{"formula": "Hf(HF)(NH)F3* formation from Hf(NH2)F4* on Hf/N-terminated HfN(100)", "xc": "rev-vdW-DF2", "N-H distance in the transition state (breaking bond) [Å]": 2.96, "F-H distance in the transition state (forming bond) [Å]": 0.94, "magnitude of the transition state's imaginary frequency (rigid slab) [cm-1]": 185, "net Bader charge on the adsorbate in the transition state [e]": -1.07, "zero-point correction to the forward barrier [eV]": -0.09}